DFT results

## Cl6Mg2Pb (space group P-31m, No. 162), +3.38% shear, axes [1-100] and [11-20]
PBEsol+D3 results
computed bandgap: 4.09 eV